single Cu adatom on F-terminated Si(111) (one F per surface Si atom)
functional: HSE06+D3(BJ)//r2SCAN+rVV10
remark: the same calculation in r2SCAN+rVV10 missed its lab check on metal adatoms; the adatom is metastable, as it's lower once it enters or rearranges the surface; the program warned about an electronic state; may depend on the cell and k-mesh; an idealized termination
adatom adsorption energy, E_ads = E(slab+atom) − E(slab) − E(atom): -0.841 eV

3C-silicon carbide (space group F-43m, No. 216), Hf substitutional on C (Hf_C), +2 charge state, Hf relaxes to an interstitial-like position next to the vacated site, phonon scattering by free carriers not included
functional: HSE06 (partly with r2SCAN force constants) + T-matrix and Boltzmann transport
remark: the same calculation in r2SCAN missed its lab check on dopants that give free carriers; the defect's scattering is probably a little low; may not be converged in the phonon mesh; rough, as it's largely extrapolated to long waves; from a small supercell, whose images affect the defect strongly
k_L (300 K, defect conc. 1e21 cm⁻³): 34.6 W/(m K)

CH₃CHC(ads) on Si-terminated TiSi₂(111), C54 phase
functional: rev-vdW-DF2
remark: this method missed its lab check
reaction energy of formation from gaseous CH₄ and gaseous H₂: 2.77 eV

amorphous InGaZnO4, O atom (neighbours Zn at 2.09 Å (which has 4 O), In at 2.10 Å (4 O), In at 2.29 Å (6 O), In at 2.34 Å (6 O); H at 2.17 Å; 2.17 Å from the defect) at interstitial H (charge 0; as H on metal; nearest metals Zn at 1.7 Å, In at 2.1 Å, In at 2.7 Å, In at 3.1 Å and Ga at 3.3 Å)
functional: LAK on r2SCAN geometries
remark: a learned potential made the glass; the structure isn't a minimum in HSE06; this form is never the stable one in HSE06
A_iso(¹⁷O): -65.0 MHz
¹⁷O HFC tensor principal value of least magnitude: -33.0 MHz
¹⁷O hyperfine tensor eigenvalue of second-largest magnitude: -34.0 MHz
principal ¹⁷O HFCC (largest in magnitude): -126 MHz

LiPtGa₂ (space group Fm-3m, No. 225), DFT-r2SCAN optimised crystal structure
functional: LAK + Boltzmann transport with a constant mean free path
remark: the same calculation in r2SCAN missed its lab check
initial slope dρ_H/dB of the ordinary Hall resistivity at 295 K (negative if electron-like): 2.08 ×10⁻¹⁰ m³/C

a-GaZnO (Ga:Zn = 1:2), Ga atom (bonded to 4 O; 3.66 Å from the defect) at interstitial H (charge -1; as H on metal; nearest metals Zn at 1.7 Å, Zn at 1.7 Å, Zn at 2.6 Å, Ga at 2.6 Å and Zn at 3.4 Å)
functional: r2SCAN meta-GGA
remark: such values missed their lab check; a learned potential made the glass; usually not the lowest form at this charge
⁷¹Ga quadrupolar coupling constant C_Q: 28.9 MHz
EFG asymmetry parameter η: 0.41

NCCN* → CCN* + N* on Ir(211)
functional: RPBE//rev-vdW-DF2
remark: not checked against measurements
surface reaction energy ΔE, each adsorbate in its own cell: -0.79 eV

diamond (carbon), N in an interstitial position (Nᵢ)
functional: DD-RSH-CAM
remark: a lower state may be missing; this method missed its lab check on levels
zero-phonon transition energy for hole capture by the q = -1 defect: 4.13 eV
Franck-Condon shift d_FC for capture of a hole by a center of charge -1: 0.04 eV
vertical emission energy for radiative hole capture by the -1 state: 4.09 eV
free-to-bound emission linewidth at 300 K (hole capture in charge state -1): 0.11 eV

Si–N bond cleavage by F⁻ in the silicon nitride cluster model Si(NHSiH₃)₂(NH₂)-NHSiH₃ in aqueous solution, explicit solvation by 3 further H2O, 1 mol dm⁻³ etchant, by an associative mechanism
functional: ωB97M-V/SMD//B3LYP-D4
remark: this method missed its lab check
electronic energy of the post-reactive complex measured from the reactants at infinite separation: -78.3 kJ mol⁻¹

one Rh atom on a free-standing h-BN sheet, one layer thick, with a 21.8° grain boundary built from 5-7 dislocation cores with N-N bonds, as adsorbed, incident from above
functional: r2SCAN+rVV10
Bader charge of Rh: 0.08 e
Hirshfeld moment on Rh: 0.93 μB
M_tot: 1 μB
shortest Rh-B distance: 2.10 Å
shortest Rh-N distance: 2.29 Å

gas-phase reaction BH2(OtBu) → BH(OtBu) + H
functional: r2SCAN-D4//PBE0-D3(BJ)
remark: not checked against measurements
bond dissociation enthalpy at 298 K: 409.3 kJ mol⁻¹

cubic perovskite SrNbO3 (space group Pm-3m), r2SCAN structure
functional: r2SCAN + Boltzmann transport with a constant mean free path
remark: not checked against measurements
transverse ordinary magnetoresistance Δρ/ρ_0 (three-axis mean, B × mean free path = 100 T·nm): 0.40 %
transverse ordinary magnetoresistance Δρ/ρ_0 (three-axis mean, B × mean free path = 1000 T·nm): 13 %
three-axis-averaged longitudinal orbital magnetoresistance at Bλ = 100 T·nm: 0.16 %
three-axis-averaged longitudinal orbital magnetoresistance at Bλ = 1000 T·nm: 2.1 %

clean NiSi(010) (Pnma setting, b the shortest axis), Al atom (in AlCl2; bonded to 2 Cl, and to 2 Si of the surface) of reacted AlMeCl2 (split into AlCl2 (on Ni and Si) and CH3 (on Si)), surface coverage 0.89 nm⁻²
functional: RPBE ΔSCF on r2SCAN+rVV10 geometries
remark: not checked against measurements; the thin slab distorts; the surface is metastable, as it has a lower form; other products may be lower
core-level Al 2p3/2 binding-energy shift (relative to Al bonded to C and 2 Cl in gaseous AlMeCl2, after adding the adsorbate-free surface's work function): -3.74 eV

a-InGaO (In:Ga = 1:5), Ga atom (bonded to 4 O at 1.83 to 1.97 Å), quenched structure 2, no defects
functional: r2SCAN with semicore states
remark: such values missed their lab check; a learned potential made the glass
⁷¹Ga quadrupolar coupling constant C_Q: 19.9 MHz

Al on Si's site near the interface of nitrided SiO2 on the polar faces of 4H-SiC, 3.1 Å into the 4H-SiC from interface 1, the Si face, (0001), of 4H-SiC against nitrided SiO2
functional: HSE06 hybrid DFT
remark: one site in one model; this method missed its lab check
ε(0/-1) − E_VBM, 4H-SiC: 0.20 eV

attack of OH⁻ in water that breaks the Si-Si bond (SiH₂-SiH₂) of cyclic SiH₂(SiH₂)₃ (an a-Si cluster model), 3 additional explicit water molecules, 1 M etchant, direct pathway without adduct formation
functional: ωB97M-V/C-PCM//B3LYP-D4
remark: this method missed its lab check
G(reactant complex) − G(separated reactants) at 25 °C: 26.0 kJ mol⁻¹
free energy of TS1 (forming Si-O, breaking Si-Si) relative to isolated reactants at 25 °C: 49.9 kJ mol⁻¹
intermediate free energy referenced to the free reactants (bond broken, entering group bonded to the centre, 25 °C): -32.4 kJ mol⁻¹
relative Gibbs energy of TS2 (hydrogen transfer, 25 °C, separated reactants as zero): -16.6 kJ mol⁻¹
relative Gibbs energy of the post-reaction complex (25 °C, separated reactants as zero): -122.0 kJ mol⁻¹